Calculated properties

With PBE, we obtain for the (110) surface of rock-salt ZrN [Fm-3m] (9.8 Å film) a mean nearest-neighbour distance of 2.217 angstrom, an extent of the slab's atomic coordinates along the surface normal of 7.952 angstrom and a minimum nearest-neighbour distance of 2.177 angstrom.

Calculations on a (101̄0) slab of WN [#186] (slab thickness = 5.0 Å) with PBEsol yield a mean nearest-neighbour distance of 1.913 angstrom, an extent of the slab's atomic coordinates along the surface normal of 3.453 angstrom and a minimum nearest-neighbour distance of 1.913 angstrom.

With PBE, we obtain for a (010) slab of Sn₂Si₃CGe₄ [#44] (slab thickness = 7.9 Å) a mean nearest-neighbour distance of 2.343 angstrom, an extent of the slab's atomic coordinates along the surface normal of 7.458 angstrom and a minimum nearest-neighbour distance of 1.960 angstrom.

Calculations on a (112̄0) slab of δ1-MoN (slab thickness = 12.8 Å) with r2SCAN yield a mean nearest-neighbour distance of 2.139 angstrom, an extent of the slab's atomic coordinates along the surface normal of 11.32 angstrom and a minimum nearest-neighbour distance of 2.080 angstrom.

Calculations on a (100) slab of WAs₂ [#12] (slab thickness = 16.0 Å) with PBE yield a mean nearest-neighbour distance of 2.573 angstrom, an extent of the slab's atomic coordinates along the surface normal of 14.41 angstrom and a minimum nearest-neighbour distance of 2.472 angstrom.

With LDA, we obtain for a (101̄0) slab of Mg₂CdO₃ [#164] (slab thickness = 10.6 Å) a mean nearest-neighbour distance of 2.012 angstrom, an extent of the slab's atomic coordinates along the surface normal of 9.498 angstrom and a minimum nearest-neighbour distance of 1.877 angstrom.

With PBEsol, we obtain for a (001) slab of pseudobrookite-type Ti₃O₅ (slab thickness = 5.0 Å) a mean nearest-neighbour distance of 1.853 angstrom, an extent of the slab's atomic coordinates along the surface normal of 3.107 angstrom and a minimum nearest-neighbour distance of 1.787 angstrom.

With PBEsol, we obtain for the (11-20) surface of Sn2CGe [R3m] (3.9 Å film) a mean nearest-neighbour distance of 2.214 angstrom, an extent of the slab's atomic coordinates along the surface normal of 3.258 angstrom and a minimum nearest-neighbour distance of 2.063 angstrom.